r2SCAN+rVV10 run on cubic Cd1 Mg3 Te4 in P-43m, scandium substituting for cadmium, an ordered alloy finished: distance from the Sc atom to its nearest neighbour, Te (charge 0) = 2.86 Å, displacement of the Sc atom from the lattice site (charge 0) = 0.01 Å